## Co₃MoS₈Zn₂ (P4̄3m)
DFT (r2SCAN) results
modulus of rigidity: 61 GPa
modulus of elasticity: 156 GPa

## Cu₂S₃SeSiZn (Cm)
DFT (r2SCAN) results
formation enthalpy: -0.6 eV/atom

## AlB₄C₄Li (P2₁/c)
DFT (r2SCAN) results
net magnetization: 0.0 μB/atom

## MnFeSc2O6 (P31m), (0001) surface
DFT (r2SCAN) results
remark: may be polar
surface energy per unit area: 1.4 J m-2

## NdTe₃Ti (Pnma)
r²SCAN+rVV10 results
formation enthalpy: -1.3 eV/atom

## AuBiW₅ (Pm)
DFT (r2SCAN) results
V/N: 19 Å³/atom

## Fe6TeO12 (R-3)
DFT (r2SCAN) results
V/N: 12 Å³/atom

## F₂MnO₄V₂ (P4₂/mnm)
r²SCAN+U results
V/N: 11 Å³/atom

## Al₄FePd₃ (Im3̄m)
DFT (r2SCAN) results
net magnetization: 0.2 μB/atom

## O₅Sr₃Zn₂ (C2)
DFT (r2SCAN) results
V/N: 15 Å³/atom

## NOsRe₃ (Pmm2)
DFT (r2SCAN) results
net magnetization: 0.0 μB/atom

## Ba₅GeN₂ (Pmmn)
r²SCAN+rVV10 results
V/N: 30 Å³/atom

## cobaltous oxide (CoO) (Pm3̄n), double counting: following, kelvin: 600
PBEsol+DMFT at 600 K, paramagnetic results
paramagnetic DFT+DMFT gap: 2.7 eV
largest long-lived local moment along one axis in paramagnetic DMFT: 2.90 μ_B
highest DMFT-calculated instantaneous local moment along the quantization axis: 2.90 μ_B

## ordered CuTe₀.₂S₀.₈ (R3̄m)
r²SCAN+rVV10 results
formation enthalpy: -0.2 eV/atom

## NiAs-type chromium monoselenide, (101̄1) slab
r²SCAN+rVV10 results
surface energy per unit area: 0.8 J m-2

## NaFe4In2SbO12 (P21/c)
r²SCAN+U results
formation enthalpy: -1.8 eV/atom

## AsLaMg₂S₅ (P6₃/mmc)
r²SCAN+rVV10 results
mass density: 3.20 g/cm^3
energy relative to competing phases: 172 meV atom⁻¹
cohesive energy: 4.28 eV/atom

## calcium fluosilicate (CaSiF₆) (Fm3̄m)
r²SCAN+rVV10 results
mass density: 2.51 g/cm^3
energy relative to competing phases: 18 meV atom⁻¹
cohesive energy: 5.30 eV/atom
observed: CaSiF6 (phase not stated): density = 2.662 g/cm³ (290.7 K)

## NdPd3H4 (Pm-3n)
r²SCAN+rVV10 results
V/N: 11 Å³/atom

## Mn2Pd2B (P4/mmm)
DFT (r2SCAN) results
V/N: 14 Å³/atom

## C₂Ta₂Tc (P4/nmm)
DFT (r2SCAN) results
formation enthalpy: -0.6 eV/atom

## CuF₆KMn (P4₂/mmc)
r²SCAN+U results
mass density: 3.58 g/cm^3
energy relative to competing phases: 33 meV atom⁻¹

## FeMnZr (Imma)
DFT (r2SCAN) results
formation enthalpy: -0.1 eV/atom

## In₂S₆Ti₂V (P3̄1m), j: 0.2, double counting: fixed, bands: pbesol, kelvin: 600
PBEsol+DMFT at 600 K with J = 0.2 eV and a fixed double counting results
proportion of states on the magnetic ions at the poorer edge of the DMFT band gap, defined as 0 if the gap is absent or set by a broad band: 0.00 %

## Mn₅Nb₂Ti₃ (I4/m)
DFT (r2SCAN) results
formation enthalpy: -0.1 eV/atom

## InScSe₃ (P3̄m1)
r²SCAN+rVV10 results
net magnetization: 0.0 μB/atom

## Al₂C₃Zr₅ (R3̄m)
DFT (r2SCAN) results
mass density: 5.48 g/cm^3
energy relative to competing phases: 30 meV atom⁻¹
cohesive energy: 6.66 eV/atom
DOS at the Fermi level: 0.26 per eV per atom

## O₆RuSi (P4̄2₁m)
r²SCAN+rVV10 results
V/N: 12 Å³/atom

## La3Th4Ga3 (Im-3m)
DFT (r2SCAN) results
V/N: 31 Å³/atom

## FeMn₃ (Immm), (1 1 2) slab
DFT (r2SCAN) results
vacuum work function: 4.6 eV

## Ba₂C₂Os (P6₃/m)
DFT (r2SCAN) results
remark: the magnetic order is undecided
maximum atomic magnetic moment μ_max: 0.17 μ_B
magnetic polarization J: 0.06 T
spin polarization ratio at the Fermi energy (absolute value): 11 %

## Fe₃P₂W (Pmn2₁)
DFT (r2SCAN) results
mass density: 9.88 g/cm^3
energy relative to competing phases: 42 meV atom⁻¹
cohesive energy: 5.07 eV/atom
DOS at the Fermi level: 0.27 per eV per atom